Compound & System & Method & Remark & Length of the new H-O bond in the product [Å] & Length of the new N-Si bond in the product [Å] \\
\hline
dried a-SiO$_2$ with strained, exposed Si sites and 1.4 free OH/nm² & reaction aniline → NHPh* + H* (by N-H scission, opening one of the surface's Si-O bonds), 1.45 nm² surface unit cell & r2SCAN+rVV10 & one patch of a glass that a learned potential made; the slab has a lower form & 0.97 & 1.72 \\